According to r²SCAN, an O atom (neighbours Ga at 1.79 Å (which has 4 O), Zn at 1.96 Å (3 O), In at 2.14 Å (5 O); 2.43 Å from the defect) at interstitial H (charge -1; as H on metal; nearest metals Zn at 1.7 Å, In at 1.8 Å, In at 2.7 Å, Zn at 3.3 Å and In at 3.4 Å) in amorphous mixed oxide of indium, gallium and zinc in the atomic proportions 1:3:6 (remark: not checked against measurements; a learned potential made the glass; usually not the lowest form at this charge; without the cell's charged background, about 0.2 eV higher per unit of positive charge; with the core hole its sign may differ) has an initial-state O 1s binding-energy shift (relative to its element's mean in the defect-free film) of -0.27 eV and an initial-state O 1s binding-energy shift (relative to the same atom without the defect) of -0.94 eV. At the r²SCAN level, an O atom (bonded to 1 In and 2 Ga; 2.72 Å from the defect) at interstitial H (charge -1; as H on metal; nearest metals Ga at 1.6 Å, Zn at 1.7 Å, Ga at 3.1 Å, Ga at 3.1 Å and Ga at 3.1 Å) in low-density a-InGaZnO4 (ρ = 5.53 g/cm³) (remark: not checked against measurements; a learned potential made the glass; usually not the lowest form at this charge; without the cell's charged background, about 0.2 eV higher per unit of positive charge; with the core hole its sign may differ) shows an initial-state O 1s binding-energy shift (relative to its element's mean in the defect-free film) of -0.24 eV and an initial-state O 1s binding-energy shift (relative to the same atom without the defect) of 0.10 eV. At the r²SCAN level, an O atom (bonded to 1 In and 2 Ga; 3.01 Å from the defect) at an O vacancy holding one H (charge +1; as H on metal; the missing O was bonded to 2 In and 1 Ga; nearest metals Ga at 1.8 Å, In at 2.6 Å, In at 2.6 Å, Ga at 2.9 Å and In at 3.6 Å) in In-Ga-O in the amorphous phase (In:Ga at. ratio 3:1) (remark: not checked against measurements; a learned potential made the glass; without the cell's charged background, about 0.2 eV higher per unit of positive charge; with the core hole its sign may differ) shows an initial-state O 1s binding-energy shift (relative to its element's mean in the defect-free film) of 0.17 eV and an initial-state O 1s binding-energy shift (relative to the same atom without the defect) of -0.04 eV. According to r²SCAN, an O atom (bonded to 3 In; 3.23 Å from the defect) at an O vacancy (charge 0; the missing O was bonded to 1 In and 2 Ga; nearest metals In at 1.5 Å, Ga at 1.7 Å, Ga at 2.8 Å, Zn at 3.2 Å and Zn at 3.3 Å) in amorphous mixed oxide of indium, gallium and zinc in the atomic proportions 2:1:1 (remark: not checked against measurements; a learned potential made the glass; with the core hole its sign may differ) has an initial-state O 1s binding-energy shift (relative to its element's mean in the defect-free film) of -0.34 eV and an initial-state O 1s binding-energy shift (relative to the same atom without the defect) of -0.01 eV.